Calculated properties

| Crystal | Space group | Method | Computed minimum direct energy gap [eV] |
|---|---|---|---|
| Zn4BAsO4 | I-4 | HSE06 | 2.13 |